Simulation summary

formula & symmetry & method & result & measured \\
\hline
SrBe3O4 & P-62c, hexagonal & r2SCAN meta-GGA & ρ 3.65 g/cm³; formation energy ΔEcp relative to the most competing phases -12 meV per atom; cohesive energy 6.06 eV/atom & - \\
Tl2PtI4 & P2_1/c, monoclinic & r²SCAN+rVV10 & ρ 7.43 g/cm³; formation energy ΔEcp relative to the most competing phases 26 meV per atom; cohesive energy 2.85 eV/atom & - \\
CaVO2 & R-3m, rhombohedral & r2SCAN meta-GGA & ρ 4.46 g/cm³; formation energy ΔEcp relative to the most competing phases 27 meV per atom; cohesive energy 5.83 eV/atom & - \\
FeOsSi2 & Fm-3m & r2SCAN meta-GGA & ρ 10.81 g/cm³; formation energy ΔEcp relative to the most competing phases 116 meV per atom; cohesive energy 5.79 eV/atom; N(EF) 0.10 per eV per atom & - \\
Ca4SiSBr2 & Cccm & r²SCAN+rVV10 & ρ 2.96 g/cm³; cohesive energy 4.13 eV/atom & - \\
Mg3CrS4 & Pm-3m, cubic & r2SCAN meta-GGA & ρ 3.04 g/cm³; formation energy ΔEcp relative to the most competing phases 10 meV per atom; cohesive energy 4.03 eV/atom; N(EF) 0.10 per eV per atom & - \\
NiCoTe2 & P-3m1, trigonal & r2SCAN meta-GGA & ρ 8.32 g/cm³; formation energy ΔEcp relative to the most competing phases 114 meV per atom; cohesive energy 3.55 eV/atom; N(EF) 0.74 per eV per atom & - \\
Fe2AlB2 MAB phase & - & DFT (PBE) & ρ 5.81 g/cm³; formation energy ΔEcp relative to the most competing phases -34 meV per atom; cohesive energy 5.55 eV/atom; N(EF) 0.37 per eV per atom & - \\
SbBrF2 & C2, monoclinic & r²SCAN+D4 & ρ 4.50 g/cm³; formation energy ΔEcp relative to the most competing phases 15 meV per atom & - \\
Li4Fe2Zr2O9 & Cmmm, orthorhombic & r²SCAN+U & ρ 4.15 g/cm³; formation energy ΔEcp relative to the most competing phases 28 meV per atom & - \\
chalcopyrite CuInTe2 & - & r2SCAN meta-GGA & ρ 5.94 g/cm³; formation energy ΔEcp relative to the most competing phases -43 meV per atom; cohesive energy 3.07 eV/atom & density = 6.1 g/cm³ (chalcopyrite), cohesive energy = 2.78 eV per atom (mass spectrometry) \\
Pb4IF7 & Cmcm & r2SCAN meta-GGA & ρ 7.90 g/cm³; formation energy ΔEcp relative to the most competing phases 2 meV per atom; cohesive energy 3.90 eV/atom & - \\